HSE06 on r2SCAN geometries run on amorphous InGaZnO4, O atom (neighbours Ga at 1.89 Å (which has 4 O), In at 2.05 Å (5 O), In at 2.22 Å (5 O); 1.94 Å from the defect) at an O vacancy holding one H (charge -1; as H on metal; the missing O was bonded to 2 In and 1 Ga; nearest metals Ga at 2.1 Å, Ga at 2.3 Å, In at 2.6 Å, In at 2.8 Å and In at 3.5 Å) (remark: such values missed their lab check; a learned potential made the glass; it may ionize in a larger cell; metals trap two of the electrons, and in HSE06 such forms are almost never as stable as charge +1) finished: ¹⁷O C_Q = 5.11 MHz, asymmetry ηQ of the quadrupole coupling tensor = 0.33
LAK on r2SCAN geometries run on amorphous mixed oxide of indium, gallium and zinc in the atomic proportions 2:1:1, O atom (bonded to 3 In and 1 Zn; 3.45 Å from the defect) at an O vacancy (charge +2; the missing O was bonded to 2 In, 1 Ga and 1 Zn; nearest metals Zn at 2.2 Å, Ga at 2.4 Å, In at 2.4 Å, In at 2.6 Å and Zn at 3.5 Å) (remark: such values missed their lab check; a learned potential made the glass) finished: ¹⁷O C_Q = 2.07 MHz
r2SCAN run on amorphous mixed oxide of indium, gallium and zinc in the atomic proportions 1:3:2, O atom (bonded to 2 Ga and 2 Zn; 3.98 Å from the defect) at an O vacancy holding two H (charge +2; as one H on metal and a hydroxyl; the missing O was bonded to 1 In, 1 Ga and 2 Zn; nearest metals Ga at 1.7 Å, Zn at 2.1 Å, Zn at 2.3 Å, In at 2.8 Å and Ga at 3.5 Å) (remark: such values missed their lab check; a learned potential made the glass) finished: ¹⁷O C_Q = 1.29 MHz, asymmetry ηQ of the quadrupole coupling tensor = 0.64
r2SCAN run on amorphous In-Ga-Zn oxide (In:Ga:Zn = 10:1:1), O atom (bonded to 3 In and 1 Zn; 3.06 Å from the defect) at interstitial H (charge -1; as H on metal; nearest metals In at 1.7 Å, In at 2.2 Å, Zn at 2.3 Å, Zn at 3.4 Å and In at 3.5 Å) (remark: such values missed their lab check; a learned potential made the glass; usually not the lowest form at this charge; includes a lasting rearrangement of the glass) finished: ¹⁷O C_Q = 3.84 MHz, asymmetry ηQ of the quadrupole coupling tensor = 0.42